B5N2P2As (I-4m2), at 2.5 GPa; GFN1-xTB (tight binding) (remark: without LO-TO splitting); highest zone-center phonon frequency: 919 cm-1
Al1 B2 P3 (P3m1, #156), under 12 GPa pressure; HSE06; volume: 13.2 Å³/atom